Calculations on tetragonal Al4Au3RuLa2 (P-4m2) with r²SCAN yield a spectral extent of optical hyperbolicity of 0.00 eV and an average interband ε₂ between 800 and 2500 nm of 39.